Calculated properties

scandium gallium aluminum oxide (Sc₂GaAlO₆) [R3, No. 146] by PBE => atomic volume 10.6 Å^3/atom